Simulation summary

When Ca(N3)2·2H2O (P21/c) is calculated with r²SCAN+rVV10 shifted to the HSE06 gap, the refractive index at long wavelengths is 1.82, the electronic permittivity is 3.32, the refractive index at 589 nm is 1.86, the birefringence at long wavelengths is 0.752, the birefringence at 589 nm is 0.820 and the onset of direct absorption at 1 per μm is 5.75 eV.
When Cr2P5O16 (#13) is calculated with r²SCAN+U shifted to the HSE06 gap, the refractive index at long wavelengths is 2.37, the electronic permittivity is 5.63, the refractive index at 589 nm is 1.58, the birefringence at long wavelengths is 1.086, the birefringence at 589 nm is 0.489 and the onset of direct absorption at 1 per μm is 0.64 eV.
When NaNdTe2 (#166) is calculated with r²SCAN+rVV10 shifted to the HSE06 gap, the refractive index at long wavelengths is 2.64, the electronic permittivity is 6.96, the refractive index at 589 nm is 3.02, the birefringence at long wavelengths is 0.169, the birefringence at 589 nm is 0.310 and the onset of direct absorption at 1 per μm is 2.74 eV.
We ran r²SCAN shifted to the HSE06 gap on Ba3Ir2H12 (#164) and found that its refractive index at long wavelengths is 1.99, its electronic permittivity is 3.97, its refractive index at 589 nm is 2.05, its birefringence at long wavelengths is 0.016, its birefringence at 589 nm is 0.016 and its Abbe number is 26.
When BaSr2CoF8 (#10) is calculated with r²SCAN+U shifted to the HSE06 gap, the refractive index at long wavelengths is 1.51, the electronic permittivity is 2.28, the refractive index at 589 nm is 1.52, the birefringence at long wavelengths is 0.015, the birefringence at 589 nm is 0.016 and the Abbe number is 85.
As measured, CaAl2Si3O10 (dehydrated scolecite) has a refractive index of 1.541 (at 589 nm, middle principal value, scolecite after loss of all water). When CaAl2Si3O10 (#9) is calculated with r²SCAN shifted to the HSE06 gap, the refractive index at long wavelengths is 1.52, the electronic permittivity is 2.30, the refractive index at 589 nm is 1.53, the birefringence at long wavelengths is 0.008, the birefringence at 589 nm is 0.008 and the Abbe number is 74.
We ran r²SCAN+rVV10 shifted to the HSE06 gap on Rb4Sm3NpS8 (#166) and found that its refractive index at long wavelengths is 2.19, its electronic permittivity is 4.81, its refractive index at 589 nm is 2.40, its birefringence at long wavelengths is 0.183, its birefringence at 589 nm is 0.367 and its onset of direct absorption at 1 per μm is 1.88 eV.
When V5W3O20 (#1) is calculated with r²SCAN+U shifted to the HSE06 gap, the refractive index at long wavelengths is 2.24, the electronic permittivity is 5.03, the refractive index at 589 nm is 2.41, the birefringence at long wavelengths is 0.169, the birefringence at 589 nm is 0.352 and the onset of direct absorption at 1 per μm is 1.97 eV.
We ran r²SCAN+U shifted to the HSE06 gap on MnGaO3 (#63) and found that its refractive index at long wavelengths is 2.06, its electronic permittivity is 4.23, its refractive index at 589 nm is 2.12, its birefringence at long wavelengths is 0.237, its birefringence at 589 nm is 0.280 and its Abbe number is 21.
When KNaWO2F4 (P4/nmm) is calculated with r²SCAN shifted to the HSE06 gap, the refractive index at long wavelengths is 1.61, the electronic permittivity is 2.58, the refractive index at 589 nm is 1.63, the birefringence at long wavelengths is 0.336, the birefringence at 589 nm is 0.374 and the Abbe number is 32.
We ran r²SCAN+rVV10 shifted to the HSE06 gap on SnI2 (P63mc) and found that its refractive index at long wavelengths is 2.62, its electronic permittivity is 6.89, its refractive index at 589 nm is 2.92, its birefringence at long wavelengths is 0.058, its birefringence at 589 nm is 0.089 and its onset of direct absorption at 1 per μm is 2.65 eV.
We ran r²SCAN+U shifted to the HSE06 gap on Bi2MnF12 (P1) and found that its refractive index at long wavelengths is 1.80, its electronic permittivity is 3.24, its refractive index at 589 nm is 1.88, its birefringence at long wavelengths is 0.072, its birefringence at 589 nm is 0.108 and its Abbe number is 9.5.
We ran r²SCAN+rVV10 shifted to the HSE06 gap on ordered Rb0.5K0.5NaS (#99) and found that its refractive index at long wavelengths is 1.85, its electronic permittivity is 3.41, its refractive index at 589 nm is 1.91, its birefringence at long wavelengths is 0.026, its birefringence at 589 nm is 0.030 and its Abbe number is 17.
We ran r²SCAN+rVV10 shifted to the HSE06 gap on Ca(OH)Br (#12) and found that its refractive index at long wavelengths is 1.74, its electronic permittivity is 3.03, its refractive index at 589 nm is 1.77, its birefringence at long wavelengths is 0.018, its birefringence at 589 nm is 0.020 and its Abbe number is 41.
We ran r²SCAN+rVV10 shifted to the HSE06 gap on C16H16N2 (#14) and found that its refractive index at long wavelengths is 1.89, its electronic permittivity is 3.58, its refractive index at 589 nm is 2.04, its birefringence at long wavelengths is 0.572, its birefringence at 589 nm is 0.801 and its Abbe number is 6.2.
When Cs2BaPaSe4 (#10) is calculated with r²SCAN+rVV10 shifted to the HSE06 gap, the refractive index at long wavelengths is 2.10, the electronic permittivity is 4.43, the refractive index at 589 nm is 2.20, the birefringence at long wavelengths is 0.094, the birefringence at 589 nm is 0.124 and the onset of direct absorption at 1 per μm is 2.47 eV.